Simulation summary

1. tantalum nitride (P6̄m2), free-standing 1.3 nm thick (0001) film, 9 atomic layers, both faces Ta-terminated, with 6.7 N atoms/nm² adsorbed in an ordered layer on the top face, 300 K, current along [1-100]: PBEsol + non-self-consistent spin-orbit coupling on rescaled r2SCAN geometries (remark: not checked against measurements; a slightly lower magnetic state may exist) width-normalised ballistic conductance for a chemical potential shift of -0.2 eV 8.35 G₀/nm, width-normalised ballistic conductance for a chemical potential shift of -0.1 eV 7.63 G₀/nm, width-normalised ballistic conductance for a chemical potential shift of +0.1 eV 6.20 G₀/nm, width-normalised ballistic conductance for a chemical potential shift of +0.2 eV 6.00 G₀/nm